First-principles data

Sr12Al14O33 [P1]
functional: r2SCAN0
calculated smallest direct gap: 4.99 eV
theoretical density: 3.51 g/cm3
energy relative to competing phases: 12 meV/atom